DFT results

BaGa2PbO6 (R-3) by N12 → lowest optical-branch frequency at the BZ center (negative for an imaginary mode) 71.07 cm^-1
TiWNiCu (Pm) by SevenNet-0 (machine-learned potential) (remark: doubtful: it relaxed to a cell whose proportions differ from the given one's by over 8%) → lowest optical-branch frequency at the BZ center (negative for an imaginary mode) 61.77 cm^-1
BaCaRuGaO6 (F-43m) by SevenNet-l3i5 (machine-learned potential) (remark: not the ground state) → lowest optical-branch frequency at the BZ center (negative for an imaginary mode) -173.2 cm^-1
ZrRe2Pd9 (P4/mmm) by PET-OMat-S (machine-learned potential) → lowest optical-branch frequency at the BZ center (negative for an imaginary mode) 70.19 cm^-1
BaCaSn2O6 (R32) by SevenNet-l3i5 (machine-learned potential) → lowest optical-branch frequency at the BZ center (negative for an imaginary mode) -116.9 cm^-1
Cr4AlGa (Cmmm) by PET-OMat-S (machine-learned potential) → lowest optical-branch frequency at the BZ center (negative for an imaginary mode) 172.0 cm^-1
Sn2NbVO8F2 (Cm) by PET-OMAD-S (machine-learned potential) → lowest optical-branch frequency at the BZ center (negative for an imaginary mode) -51.20 cm^-1
RhCuO3 (C2/m) by CHGNet 0.3.0 (machine-learned potential) → lowest optical-branch frequency at the BZ center (negative for an imaginary mode) 62.75 cm^-1
GdNiO2 (P4/mmm) by HSE06 → lowest optical-branch frequency at the BZ center (negative for an imaginary mode) -205.5 cm^-1
SnGe3S4 (Pmmm) by PET-MAD-S 1.6 (machine-learned potential) → lowest optical-branch frequency at the BZ center (negative for an imaginary mode) -157.3 cm^-1
Ni2AgCu3 (P4/mmm) by PET-OMat-S (machine-learned potential) → lowest optical-branch frequency at the BZ center (negative for an imaginary mode) 82.85 cm^-1
MoCu5 (Cmmm) by PET-OMat-S (machine-learned potential) → lowest optical-branch frequency at the BZ center (negative for an imaginary mode) -55.53 cm^-1
Ge9Sn (I-4) by PET-OMAD-S (machine-learned potential) → lowest optical-branch frequency at the BZ center (negative for an imaginary mode) 75.01 cm^-1
SbB2NAs2 (Imm2) by SevenNet-l3i5 (machine-learned potential) → lowest optical-branch frequency at the BZ center (negative for an imaginary mode) -84.73 cm^-1
Sr2Cu2SiGe3 (Amm2) by PBEsol → lowest optical-branch frequency at the BZ center (negative for an imaginary mode) 61.18 cm^-1
In2Ga3Al3P8 (P3m1) by PET-OMat-S (machine-learned potential) → lowest optical-branch frequency at the BZ center (negative for an imaginary mode) 32.82 cm^-1
Be2CuInTe4 (I-42m) by SevenNet-l3i5 (machine-learned potential) → lowest optical-branch frequency at the BZ center (negative for an imaginary mode) 59.96 cm^-1
YAgAl (P-62m) by PET-OMat-S (machine-learned potential) → lowest optical-branch frequency at the BZ center (negative for an imaginary mode) 87.64 cm^-1
ScMn2Ga4 (I4/mmm) by MACE-MPA-0 (machine-learned potential) → lowest optical-branch frequency at the BZ center (negative for an imaginary mode) 88.06 cm^-1
Sn3Pb3STe5 (Cm) by PET-OMAD-S (machine-learned potential) → lowest optical-branch frequency at the BZ center (negative for an imaginary mode) 25.01 cm^-1
C16H15 (P-1), under an applied pressure of 1 GPa by r2SCAN+D3(BJ) → lowest optical-branch frequency at the BZ center (negative for an imaginary mode) 58.12 cm^-1
Ti2NiLi5 (I4/mmm) by MACE-MPA-0 (machine-learned potential) → lowest optical-branch frequency at the BZ center (negative for an imaginary mode) 65.20 cm^-1
SrPtZnAs2 (I-4m2) by PET-MAD-S 1.6 (machine-learned potential) → lowest optical-branch frequency at the BZ center (negative for an imaginary mode) 31.50 cm^-1
ZrB12 (Fm-3m), (111) in-plane biaxial strain of +1.2% by CHGNet 0.3.0 (machine-learned potential) → lowest optical-branch frequency at the BZ center (negative for an imaginary mode) -71.31 cm^-1
Hf3SiO (Cmcm) by SevenNet-0 (machine-learned potential) → lowest optical-branch frequency at the BZ center (negative for an imaginary mode) 61.99 cm^-1
Ti6CoCu (I4/mmm) by PBEsol → lowest optical-branch frequency at the BZ center (negative for an imaginary mode) 119.0 cm^-1
LuTaN2 (P63/mmc) by PET-OMAD-S (machine-learned potential) → lowest optical-branch frequency at the BZ center (negative for an imaginary mode) 86.71 cm^-1
Cd5HgS5Te (P3m1) by PBEsol → lowest optical-branch frequency at the BZ center (negative for an imaginary mode) 20.57 cm^-1
LiAg2SbSe4 (P-42m) by AM05 → lowest optical-branch frequency at the BZ center (negative for an imaginary mode) 18.22 cm^-1
ScIrNiGe2 (I-4m2) by SevenNet-0 (machine-learned potential) → lowest optical-branch frequency at the BZ center (negative for an imaginary mode) -31.45 cm^-1
Sc4Si5Ge3 (Cm) by PET-OMat-S (machine-learned potential) → lowest optical-branch frequency at the BZ center (negative for an imaginary mode) 105.7 cm^-1
CaY2TiP4 (P2/m) by MACE-MPA-0 (machine-learned potential) → lowest optical-branch frequency at the BZ center (negative for an imaginary mode) 66.52 cm^-1